Calculated properties

When a (100)-oriented surface of zirconium disulphide (ZrS2) [No. 11] (d_slab = 19.2 Å) is calculated with DFT-PBEsol, the E_vac − E_CBM is 5.09 eV.
We ran DFT-PBEsol on a S5 Se1 Sr6(010) slab [No. 12] (d_slab = 6.4 Å) and found that its E_vac − E_CBM is 2.40 eV.
We ran HISS on a Mg2 Ra1 S3(010) slab [No. 71] (d_slab = 10.4 Å) and found that its E_vac − E_CBM is 2.14 eV.
We ran DFT-r2SCAN on a CsNiCl3-type rubidium cobalt trichloride(11-20) slab (d_slab = 10.4 Å) (remark: doubtful: the run may have ended in a false, metastable or unconverged electronic or spin state) and found that its E_vac − E_CBM is 4.83 eV.